With r²SCAN, we obtain for a Hf5MnFe4(110) slab (#123) (6.6 Å slab) a surface energy of 2.09 J/m².

With PBEsol+D3, we obtain for a MgZnO2(100) slab (#33) (14.1 Å slab) (remark: doubtful: it includes the strain energy of another functional's geometry) a surface energy of 1.62 J/m².

With SevenNet-0 (machine-learned potential), we obtain for the (001) surface of CaAlF6 (Fm-3m) (8.1 Å film) a surface energy of 0.18 J/m².

With GGA-PBEsol, we obtain for the (10-10) surface of La3BiSe2 (P-3m1) (15.2 Å film) a surface energy of 1.06 J/m².

With r2SCAN+rVV10, we obtain for an Ag2HgGeSe2Te2(110) slab (#42) (9.2 Å slab) a surface energy of 0.40 J/m².

Calculations on a MnCo5(101) slab (#123) (11.9 Å slab) with MEAM (force field) yield a surface energy of 1.95 J/m².

Calculations on a Sc2Zr2O7(010) slab (#12) (8.9 Å slab) with rSCAN (remark: doubtful: it includes the strain energy of another functional's geometry) yield a surface energy of 1.16 J/m².

With r²SCAN, we obtain for the (11-20) surface of WCo (R-3m) (5.4 Å film) a surface energy of 2.65 J/m².